Computed values

| Formula | Symmetry | Case | Functional | Remark | Result | observed |
|---|---|---|---|---|---|---|
| cuprite (dicopper oxide) | - | - | r²SCAN+rVV10 | - | maximum directional lattice thermal conductivity at room temperature from the Boltzmann transport equation with r2SCAN 3.48 W m-1 K-1 | - |
| CuPd2Zr | I4/mmm | - | DFT-r2SCAN | - | net magnetic moment μ 0.00 Bohr magnetons per atom | - |
| Cu2La3(107) slab | I4/mmm | - | DFT-r2SCAN | - | electron work function 2.73 eV | - |
| Cr3AgO8 | C2/m | - | r²SCAN+U+rVV10 | - | enthalpy of formation -1.61 eV/atom | - |
| spiroffite (Mn2Te3O8) | - | - | r²SCAN+U | - | density ρ 4.99 g/cm³; signed distance to the hull of all other phases (positive above) -18 meV per atom | - |
| PtAu3Ga2 | Cmc21 | - | DFT-r2SCAN | - | enthalpy of formation -0.26 eV/atom | - |
| CoFe7 | Im-3m | - | r²SCAN+rVV10 | - | ratio of the two largest principal plasma energies (smaller/larger) 1; solar absorptance of a flat surface 39 %; light transmittance τv of a layer of thickness 10 nm under daylight illumination 24 %; −ε1/ε2 at 633 nm 0.04; R(633 nm) 53 %; reflectance contrast between polarisations at 633 nm 0 points | - |
| calcite-type titanium borate | R-3c | - | DFT-r2SCAN | the magnetic order is undecided | largest atomic magnetic moment 0.74 Bohr magnetons; magnetization 0.25 T; ferromagnetic stabilization energy relative to the lowest competing magnetic order 0.0 meV per magnetic atom | - |
| ScZr6N8 | Fm-3m | - | DFT-r2SCAN | - | plasma energy ħω_p (r2SCAN) 5.44 eV; r2SCAN resistivity of a square wire of width 8 nm at room temperature 28.3 μΩ cm; Ziman resistivity ρe-ph at T = 77 K (r²SCAN) 1.25 μΩ cm; τ_Drude(300 K) 9.1 fs; r2SCAN phonon-limited TCR at room temperature 0.464 % per K; resistivity ratio of the least conductive to the most conductive direction at the r2SCAN level 1.00 | - |
| Ag3ZnIn | P-1 | (112) surface | DFT-r2SCAN | - | electron work function 4.31 eV | - |
| NbSeSCl2 | C2/m | - | r²SCAN+rVV10 | - | bulk modulus 30 GPa | - |
| HgK4P2 | R-3m | - | HSE06+D3 | - | calculated electronic band gap 1.78 eV | - |
| ScZnCsS3 | Cmcm | - | DFT-r2SCAN | - | density ρ 3.73 g/cm³; signed distance to the hull of all other phases (positive above) -19 meV per atom; cohesive energy (E_coh) 4.18 eV/atom | - |
| ZnMgTe2 | P-4m2 | temperature: 300 | DFT-HSE06 | - | HSE06 κph(300 K) along the crystallographic c axis from the Peierls–Boltzmann equation 10.64 W m-1 K-1 | - |
| Ag5InSn | P21/m | - | DFT-r2SCAN | - | density ρ 9.72 g/cm³; signed distance to the hull of all other phases (positive above) 24 meV per atom; cohesive energy (E_coh) 2.87 eV/atom; electronic density of states at the Fermi level N(EF) 0.27 per eV per atom | - |
| CdMg2Te3 | Cc | - | HSEsol | - | enthalpy of formation -0.86 eV/atom | - |
| Ti5Nb3 | P4/mmm | (103) surface | DFT-PBEsol | - | surface energy per unit area 2.05 J/m2 | - |
| Zn3SeS2 | P3m1 | - | DFT-HSE06 | - | net magnetic moment μ 0.00 Bohr magnetons per atom | - |
| Ga4ZnAs4S | R3m | - | DFT-HSE06 | - | mean atomic volume 22.5 Å³/atom | - |
| Sc2Si | Pnma | - | DFT-r2SCAN | - | calculated electronic band gap 0.00 eV | - |
| zinc silicate-III | Pnma | - | DFT-HSE06 | - | calculated direct band gap 4.69 eV | Zn2SiO4 (willemite, R-3): band gap 5.4 eV |
| Zn5Sr | P6/mmm | - | DFT-r2SCAN | - | enthalpy of formation -0.23 eV/atom | - |
| GaRhZr4 | I422 | - | phonons alone in PBEsol, at 300 K | - | electron mean free path at room temperature 2.3 nm | - |
| InSiS3 | P-31m | temperature: 300, grain: 100 | HSE06+D3 | - | HSE06 κph(300 K) along the crystallographic c axis from the Peierls–Boltzmann equation 2.74 W m-1 K-1 | - |